DFT results

AM05 predicts that a (100) slab of intermetallic Ca3Pt2Au [Cmmm] (9.8 Å thick film) has a work function of 2.3 eV. AM05 predicts that the (010) surface of NbWAl6 [C2/m] (9.7 Å film) has a work function of 4.1 eV. r²SCAN+D3(BJ) predicts that Ti substituting for V in HfVS4 [P-3m1] (1 in 6) has a density of states within about 0.4 eV of the Fermi level of 0.335 states/eV per atom, a spin polarisation near the Fermi level of 85.49 %, a net spin moment of the cell of 5.047 μB and a largest spin moment on one atom of 1.300 μB. HSE06 gives CrB-type GaLa (remark: doubtful: it includes the strain energy of another functional's geometry) a formation energy of -0.7 eV per atom. SevenNet-l3i5 (machine-learned potential) gives a neutral Ce-site vacancy in CeHRuSi [P4/nmm] (32-atom simulation cell, with respect to the elemental phases) a formation energy of 2.8 eV. SevenNet-0+D3(BJ) (machine-learned potential) predicts that S substituting for O (2-fold site) in indium titanium oxide (In2Ti2O7) [C2/m] (1 out of 21) has a substitution energy of 3.1 eV. GAM gives Pb substituting for Mg in intermetallic MgLaCuGa [F-43m] (1 out of 8) (remark: doubtful: it includes the strain energy of another functional's geometry) a substitution energy of 0.3 eV. HSE06 gives molybdenum germanide (MoGe) [P213] a computed band gap of 0.0 eV. AM05 gives Ti substituting for La in monazite-type LaO4V (1 out of 4) a net spin moment of the cell of 1 μB and a largest spin moment on one atom of 0.396 μB. r²SCAN gives the (100) surface of Pd8SbP2 [C2/m] (3.5 Å film) a density of states within about 0.2 eV of the Fermi level of 0.759 states/eV per atom. HSE06 predicts that a substitutional Y atom in rhombohedral Sb (Y doping level: 1.85%) has a density of states within about 0.4 eV of the Fermi level of 0.116 states/eV per atom. PBE0 predicts that CaGeO3 [R-3] has a computed widest gap near the Fermi level of 6.441 eV and a computed gap between filled and empty levels of 6.441 eV.